Simulation summary

[DFT-PBE] Ni4 Ta1 Ti1 [No. 216], neutral titanium monovacancy, 24-atom supercell, elemental reference states: formation enthalpy = 1.99 eV
[DFT-PBEsol] Ge1 Si2 [No. 12], neutral hydrogen in an interstitial position, in the silicon-rich limit, using a cell of 36 atoms (remark: doubtful: it includes the strain energy of another functional's geometry): formation enthalpy = 1.18 eV